Computed values

Within r2SCAN+rVV10, Cu1 I3 O9 [R-3] (remark: the magnetic order is undecided) is found to have a largest atomic moment of 1.02 μB, a magnetisation of 0.13 T and a lead of parallel spins over the best other order of 0.1 meV per magnetic atom.